Sn3GeSe8 in C2/m
functional: rev-vdW-DF2
ΔE relative to the P-3m1 configuration: -0.062 meV per atom

magnesium zinc oxide MgZnO2 in R-3m
functional: r²SCAN+D4
ΔE relative to the P-3m1 configuration: -1.035 meV per atom

Zr4Al2CN in P-31m
functional: PBE
remark: doubtful: it includes the strain energy of another functional's geometry
ΔE relative to the P-3m1 configuration: -17.38 meV per atom

hafnium niobium aluminum carbide HfNbAlC in P63mc
functional: SCAN
remark: doubtful: it includes the strain energy of another functional's geometry
ΔE relative to the P-3m1 configuration: -22.55 meV per atom

Zr2CN in R-3m
functional: RPBE
remark: doubtful: it includes the strain energy of another functional's geometry
ΔE relative to the P-3m1 configuration: -30.81 meV per atom

copper aluminum gallium oxide Cu2AlGaO4 in P312
functional: SCAN
remark: doubtful: it includes the strain energy of another functional's geometry
ΔE relative to the P-3m1 configuration: -4.881 meV per atom